Simulation summary

bare Cu(100) surface, ordered monolayer of the alkyne C14H26 (R-C≡CH → RCC* + ½ H2, R = dodecyl), Γ = 4.51 molecules nm⁻², 2/cell | optB88-vdW on rev-vdW-DF2 geometries (remark: not checked against measurements) | reaction energy per molecule (from the uncoated surface and the gas, negative if favourable) -2.27 eV